PBE+D3(BJ) run on MnPbI4 [R-3m, no. 166], in the PbCdI4 lattice finished: elastic tensor component C44 = 4.96 GPa, maximum atom-resolved spin moment = 4.502 μB, Hill-averaged Poisson ratio = 0.263
SevenNet-0 (machine-learned potential) run on Al6NiCoRu [P3m1, no. 156] finished: elastic tensor component C44 = 36.20 GPa
GFN1-xTB (tight binding) run on CuPt-ordered Ga2PAs [R3m] finished: elastic tensor component C44 = 30.40 GPa, Hill-averaged Poisson ratio = 0.273, estimated Vickers hardness (empirical correlation) = 5.076 GPa, isotropic aggregate VP = 4.949 km/s, transverse elastic wave velocity in the polycrystal = 2.765 km/s, ΘD (elastic) = 321.5 K
PET-OMAD-S (machine-learned potential) run on Hg5S4Se [I-4m2, no. 119] finished: elastic tensor component C44 = 21.20 GPa, Hill-averaged Poisson ratio = 0.387, isotropic aggregate VP = 3.096 km/s, transverse elastic wave velocity in the polycrystal = 1.328 km/s, ΘD (elastic) = 150.8 K
PET-MAD-S 1.6 (machine-learned potential) run on Zr4VC5 [R-3m] finished: elastic tensor component C44 = 170.4 GPa, Hill-averaged Poisson ratio = 0.205, isotropic aggregate VP = 8.162 km/s, transverse elastic wave velocity in the polycrystal = 4.971 km/s, ΘD (elastic) = 708.9 K
EAM (force field) run on AgNi [P4/mmm, no. 123] finished: elastic tensor component C44 = 58.60 GPa, Hill-averaged Poisson ratio = 0.366, isotropic aggregate VP = 4.316 km/s, transverse elastic wave velocity in the polycrystal = 1.987 km/s, ΘD (elastic) = 273.0 K
PET-OMat-S+D3(BJ) (machine-learned potential) run on AgLuSeTe [R3m, no. 160] finished: elastic tensor component C44 = 11.36 GPa
MACE-MPA-0 (machine-learned potential) run on ZnHgMg2O4 [P4mm, no. 99] finished: elastic tensor component C44 = 27.34 GPa, Hill-averaged Poisson ratio = 0.350, isotropic aggregate VP = 5.034 km/s, transverse elastic wave velocity in the polycrystal = 2.415 km/s, ΘD (elastic) = 354.8 K
PET-OMat-S (machine-learned potential) run on BiLiMg [P4/nmm, no. 129] finished: elastic tensor component C44 = 14.65 GPa
SevenNet-l3i5 (machine-learned potential) run on Ni5PtPd2 [P4/mmm, no. 123] finished: elastic tensor component C44 = 91.42 GPa, Hill-averaged Poisson ratio = 0.350, isotropic aggregate VP = 4.868 km/s, transverse elastic wave velocity in the polycrystal = 2.338 km/s, ΘD (elastic) = 334.2 K
PET-OMat-S (machine-learned potential) run on CrTi6C4Nb [P-6m2] finished: elastic tensor component C44 = 33.57 GPa, Hill-averaged Poisson ratio = 0.356, isotropic aggregate VP = 7.046 km/s, transverse elastic wave velocity in the polycrystal = 3.332 km/s, ΘD (elastic) = 479.8 K
PET-OMAD-S (machine-learned potential) run on Pb3SrS2Se2 [R-3m, no. 166] finished: elastic tensor component C44 = 41.78 GPa